Calculated properties

| Crystal | System | Method | Calculated E_g (direct) [eV] |
|---|---|---|---|
| 1T-platinum disulfide | on the r2SCAN+rVV10 structure | an optimally tuned hybrid with spin-orbit coupling | 1.46 |